Nb₆C₅/In₂AsP(001) contact by r2SCAN meta-GGA -> specific interfacial energy 0.98 J/m2